We ran rev-vdW-DF2 on an ordered monolayer of the thiol C4H10S (R-SH → RS* + ½ H2, R = butyl) on (111) face of bare aluminum (surface density 4.15 molecules per nm², 2 in each cell) and found that its number of gauche dihedrals in the tail chains is 0 per cell, its average number of bonds to the surface is 2 per molecule and its mean S_ads–Al_surf bond length is 2.46 angstrom.